Computed values

At the r²SCAN+rVV10 level, SiOS (I212121) shows a magnetization M of 0.00 μB per atom.
According to r2SCAN, MoLa3O6 (P-1) has a formation energy of -3.11 eV per atom.
According to r2SCAN, Fe2MnNi6Si3O16 (R3m) has a bulk modulus B of 209 GPa.
At the r²SCAN+rVV10 level, SnAl2ZnO5 (C2/m) shows a volume of 11.5 Å3/atom.
According to r2SCAN, Nb3VN4 (P63/mmc) has a modulus of rigidity of 207 GPa and a modulus of elasticity of 508 GPa.
According to r²SCAN+rVV10, Al2Te2S (P21/c) has a volume of 30.3 Å3/atom.
According to PBEsol+DMFT at 600 K with U = 6.1 eV, J = 0 eV and a fixed double counting, paramagnetic, VTiCa2N4 (P4mm) (u: 6.1, j: 0.0, double counting: fixed, bands: pbesol, kelvin: 600) has a paramagnetic DMFT band gap of 0.0 eV, a DMFT quasiparticle mass enhancement m*/mb of 1.84, a linear specific-heat coefficient γ (DMFT, per f.u.) of 16.0 mJ/(mol K²), a largest persistent on-site moment along one axis in the paramagnetic DMFT solution of 0.51 μ_B and a highest DMFT-calculated instantaneous local moment along the quantization axis of 1.54 μ_B.
At the r2SCAN level, the (001) surface of Mn4CuGe (P4/mmm) shows a surface energy of 1.10 J/m^2.
At the r2SCAN level, IrMn2 (Cmmm) shows a formation energy of -0.42 eV per atom.
According to HSE06, SnHgLi2Se4 (Pmn21) has a calculated electronic band gap of 1.90 eV. In experiments on it, the band gap is 1.93 eV (single crystal).
According to r2SCAN, Al3MnEr2 (R-3m) has a mass density of 6.68 g/cm³, an energy above the convex hull of competing phases of -29 meV per atom and an electronic DOS g(EF) of 0.49 per eV per atom.
At the r²SCAN+rVV10 level, AuMnBa2Te2F3 (P-3m1) shows a formation energy of -2.40 eV per atom.